With WC, we obtain for AgVF₆ (C2/m, No. 12) (+2% uniaxial strain along [010]) a calculated band gap of 1.0 eV. Calculations on ZrIrCoAl (F-43m, No. 216) (+2.4% biaxial strain in the (001) plane) with PBEsol+SOC yield a calculated band gap of 0.0 eV. Calculations on Sr₂CdSb₂ (Cmc2₁, No. 36) (on the lattice of Sr2MgSb2) with mBEEF yield a calculated band gap of 1.0 eV. Calculations on Au₆SnSb (Fm-3m, No. 225) with HSE06 hybrid DFT yield a calculated band gap of 0.0 eV. With PBEsol+SOC, we obtain for Pr₂Mn₄Si₃Ge (Amm2, No. 38) a calculated band gap of 0.0 eV. Calculations on HfWMo2Te8 (C2) with HISS+SOC yield a calculated band gap of 0.0 eV. Calculations on InGa₃P₂As₂ (Amm2, No. 38) with sX-LDA yield a calculated band gap of 1.0 eV. With DD-RSH-CAM, we obtain for CaMgO₂ (Pmmn, No. 59) (+1.6% biaxial strain in the (001) plane) a calculated band gap of 7.3 eV. Calculations on Ti₂TaCu₃ (Pmmm, No. 47) (on the lattice of Ti2TaAl3) with HSE12s yield a calculated band gap of 0.0 eV. With r2SCAN meta-GGA, we obtain for MgPb₄Te₃SSe (Cm, No. 8) a calculated band gap of 0.9 eV. With DFT (PBEsol), we obtain for Mg₂Zn₂S₃Te (R3m, No. 160) a calculated band gap of 0.2 eV. Calculations on ordered Ta₀.₅Nb₀.₅Ni (P4/mmm, No. 123) (on the lattice of TaNbRu2) with WC yield a calculated band gap of 0.0 eV. Calculations on Cs₂PtCl₂Br₂ (Pmm2, No. 25) (-3% biaxial strain in the (001) plane, other dimensions held) with vdW-DF3-opt2 yield a calculated band gap of 1.6 eV. With DFT (PBEsol), we obtain for CsLiGeF6 (P312) (+1.5% biaxial strain in the (0001) plane) a calculated band gap of 6.1 eV. Calculations on Ca₂PtP (Amm2, No. 38) with HSE06 hybrid DFT yield a calculated band gap of 0.0 eV. Calculations on InGa₄BSb₆ (P3m1, No. 156) with r2SCAN meta-GGA yield a calculated band gap of 0.0 eV. With HSE06 hybrid DFT, we obtain for MgZnO2 (P3m1) (+3% uniaxial strain along [0001]) a calculated band gap of 3.4 eV. As measured, Mg0.5Zn0.5O (alloy) has a band gap of 4.5 eV (film). Calculations on zircon-type LuPO₄ (+3% uniaxial strain along [001]) with sX-LDA yield a calculated band gap of 7.6 eV. As measured, unstrained LuPO4 (I41/amd) has a band gap of 8.27 eV (approximate). With HSE06 hybrid DFT, we obtain for CsRbGa₂S₄ (C2, No. 5) a calculated band gap of 4.2 eV. Calculations on Ba₃P₂O₂Se₆ (P-3m1, No. 164) (on the lattice of Ba3P2O2S6) with HSE03 yield a calculated band gap of 1.4 eV. Calculations on SiSSe (Cmmm, No. 65) (at 2 GPa) with rVV10 yield a calculated band gap of 1.9 eV. With r2SCAN meta-GGA, we obtain for Zn₄AsPN₆ (Cm, No. 8) (+1% biaxial strain in the (010) plane) a calculated band gap of 2.3 eV. Calculations on P₂S₃ (R-3m, No. 166) with DFT-LDA yield a calculated band gap of 0.3 eV. Calculations on Ta₂PtPd (Cmmm, No. 65) (+0.5% biaxial strain in the (001) plane) with PBEsol+DMFT yield a calculated band gap of 0.0 eV.